Calculations on Ti5B2Sb [#140] with r²SCAN yield a maximum ρλ over the transport axes of 20.9 ×10⁻¹⁶ Ω m² and a spin polarization of the current of 23 %.